| Formula | Space group | Functional | Remark | Magnetization M [Bohr magnetons per atom] |
|---|---|---|---|---|
| CaSrAs | I4/mmm | r²SCAN+rVV10 | - | 0.0 |
| Ga2PdGd | Cmcm | r2SCAN | - | 1.8 |
| CoGaS3 | Cmc21 | r²SCAN+rVV10 | - | 0.0 |
| Pb2SnF6 | Cm | r2SCAN | - | 0.0 |
| PdFe3Y4O12 | P2_1/c | r2SCAN | - | 0.0 |
| InY2As | Pmmn | r2SCAN | - | 0.1 |
| Sr2Sb2O2S3 | P2/c | r2SCAN | - | 0.0 |
| WTa2SnS6 | P6_322 | r²SCAN+rVV10 | - | 0.0 |
| ordered AgTe0.5S1.5 | Cc | r²SCANh | - | 0.0 |
| Cu2BiNaO4 | P4/mmm | r²SCAN+rVV10 | - | 0.0 |
| Co2Mn3O8 | C2/m | r²SCAN+U | - | 0.2 |
| RhLiSiO4 | Imma | r2SCAN | - | 0.0 |
| B2 SrS | - | r²SCAN+rVV10 | - | 0.0 |
| MoVLu2O7 | Imma | r²SCAN+U | the magnetic order is undecided | 0.3 |
| MgRbAs | P4/nmm | r2SCAN | - | 0.0 |
| CrLi4H4O | I4/m | r2SCAN | - | 0.0 |
| Cr3Fe2K2O9 | P-3m1 | r²SCAN+U | - | 0.0 |
| Sr2ScNbO6 | Fm-3m | r2SCAN | - | 0.0 |
| NbCsI3 | P6_3/mmc | PBE | - | 0.4 |
| SrCaFe2O5 | Pmc21 | r2SCAN | - | 0.0 |
| thiospinel Ir2CuS4 | Fd-3m | r2SCAN | - | 0.0 |
| HgIn2Te4 | I-42m | PBE | - | 0.0 |
| Cu4La4O9 | R3m | r2SCAN | the magnetic order is undecided | 0.1 |
| Mo2Ta2Ca3O12 | Pm | r²SCAN+U | - | 0.0 |